First-principles data

r2SCAN run on Co3Si (space group P63/mmc), Be substituting for Si, 1 in 6 (remark: doubtful: the cells may be in different spin or electronic states, so their differences needn't come from the stated change) finished: cell length a = 4.909 Å, unit-cell parameter c = 4.023 Å, mean distance between the dopant and its 12 nearest neighbours = 2.421 Å, per-atom volume change ΔV/V0 = 3.643 %
r2SCAN run on Ru2Al3 (space group I4/mmm), Li substituting for Ru, 25% Li finished: cell length a = 3.067 Å, unit-cell parameter c = 14.61 Å, mean distance between the dopant and its 14 nearest neighbours = 2.798 Å, per-atom volume change ΔV/V0 = 1.615 %
PBEsol run on WNb3C4 (space group R-3m, #166), (11-20) face, 7.8 Å thick layer finished: surface energy per unit area = 3.23 J/m2
HSE06 run on Mo2Ta5 (space group C2/m, #12), (001) face, 7.2 Å thick layer (remark: doubtful: it includes the strain energy of another functional's geometry) finished: surface energy per unit area = 3.29 J/m2
HSE06 run on Hg2CuBS4 (space group I-4, #82), (100) face, 5.4 Å thick layer finished: electron affinity (EA) = 3.15 eV
r2SCAN run on In3AgAu6 (space group P21/m, #11) finished: wavenumber of the lowest-lying optical phonon at the Brillouin zone centre (negative if imaginary) = 18.96 cm⁻¹
r2SCAN run on Ti2ZrN3 (space group P-3m1, #164), neutral point defect V_Ti (site 3 of 3), simulation box of 48 atoms finished: mean density of states in a window of roughly ±0.4 eV centred on EF = 0.351 states/eV per atom
WC run on Al2Ga2AsSb3 (space group Pm, #6), point defect S_As (next to 1 Al and 3 Ga), 1/4 substitution (remark: doubtful: it includes the strain energy of another functional's geometry) finished: substitutional energy = 0.03 eV
PBEsol run on InAgAu4 (space group C2/m, #12) finished: calculated band-gap energy = 0.00 eV
rev-vdW-DF2 run on Nb3Te2 (space group I4/mmm), sheet, 2 layers finished: mean density of states in a window of roughly ±0.2 eV centred on EF = 0.499 states/eV per atom
HSE03 run on Cu3NiSr2Si2 (space group P3m1, #156), (11-20) face, 4.1 Å thick layer finished: vacuum work function = 3.21 eV
MS1 run on CuMo (space group P4/mmm, #123) finished: heat of formation = 0.24 eV per atom
r2SCAN run on Al7P4SbAs2 (space group P1, #1) finished: volume per atom = 22.3 Å3/atom
r2SCAN+rVV10 run on Rh5CrMg2B2 (space group P4/mbm, #127) (remark: not the ground state) finished: mean density of states in a window of roughly ±0.4 eV centred on EF = 0.458 states/eV per atom, spin polarisation near the Fermi level = 38.27 %, maximum local spin moment = 2.816 μ_B
LDA run on In3NP2 (space group P3m1), neutral In vacancy (next to 1 N), under +0.8% of biaxial strain in the (0001) plane ({111} on the underlying cubic axes), 24-atom cell, from the pure elements (remark: doubtful: it includes the strain energy of another functional's geometry) finished: defect formation enthalpy ΔHf = 3.98 eV
optB88-vdW run on Zn7Pt (space group Fm-3m, #225), point defect Au_Pt, 1/4 substitution finished: mean density of states in a window of roughly ±0.4 eV centred on EF = 0.289 states/eV per atom
HSE06 run on Sn6InCu3Au2 (space group R-3, #148), (11-20) face, 11.2 Å thick layer finished: mean density of states in a window of roughly ±0.2 eV centred on EF = 0.272 states/eV per atom
r2SCAN run on NaAg2AsO4 (space group I-42m), (100) surface, 4.9 Å film finished: surface energy per unit area = 0.63 J/m2
LDA run on Ga4ZnMgSe6Te2 (space group C2, #5) finished: hole conductivity effective mass (directional harmonic mean) = 0.278 m_0, mixing energy relative to MgGa2Se3Te and ZnGa2Se3Te in the C2 structure = 15.75 meV per atom
revTPSS run on FrCrSe2 (space group R3m), (11-20) surface, 5.8 Å film finished: maximum local spin moment = 3.215 μ_B
vdW-DF-cx run on Ni2Nb2GeSi (space group Pmc21, #26), (010) face, 14.2 Å thick layer finished: vacuum work function = 3.95 eV
HSE06+D3(BJ) run on Mo2WS3Te3 (space group Cm, #8) finished: calculated smallest valence-to-conduction band gap at the same k-point = 1.314 eV, hole conductivity effective mass (directional harmonic mean) = 0.825 m_0
HLE16 run on ZnRuLaSr3O8 (space group Amm2, #38) finished: magnetization M = 0.21 Bohr magnetons per atom
r2SCAN run on CaRh2Ge2 (space group I4/mmm), Zr substituting for Ca, 1 in 5 finished: mean density of states in a window of roughly ±0.4 eV centred on EF = 0.397 states/eV per atom
GAM run on dicopper trioxide (space group Cmmm, #65) finished: mean density of states in a window of roughly ±0.4 eV centred on EF = 0.605 states/eV per atom, spin polarisation near the Fermi level = -8.89 %, maximum local spin moment = 0.360 μ_B
PET-OMat-S+D3(BJ) (machine-learned potential) run on Al2Ga4AsSb5 (space group P3m1, #156), point defect Bi_Sb (site 3 of 5), 1/20 substitution finished: substitutional energy = 0.55 eV
PET-OMat-S (machine-learned potential) run on Mg3LiLa6Sr2 (space group I4mm, #107) finished: heat of formation = 0.02 eV per atom
BEEF-vdW run on Zn4La (space group Cmcm, #63), neutral point defect V_Zn (site 1 of 3), simulation box of 30 atoms finished: mean density of states in a window of roughly ±0.4 eV centred on EF = 0.668 states/eV per atom
SOGGA run on AgSc3Mg4 (space group P4/mmm, #123) (remark: doubtful: it includes the strain energy of another functional's geometry) finished: heat of formation = -0.07 eV per atom
r2SCAN run on Bi4Ga4CdS (space group R3m, #160) finished: cell length a = 4.445 Å, unit-cell parameter c = 53.94 Å, crystallographic density Dx = 6.797 g/cm3, mean nearest-neighbor separation = 2.646 Å, minimum distance between any two atoms = 2.328 Å
r2SCAN run on InSc2N3 (space group C2/c, #15), (010) face, 9.6 Å thick layer finished: calculated smallest valence-to-conduction band gap at the same k-point = 0.788 eV
r2SCAN+D3(BJ)-ATM run on BiLu2O2 (space group I4/mmm, #139), (101) face, 7.2 Å thick layer (remark: doubtful) finished: vacuum work function = 2.86 eV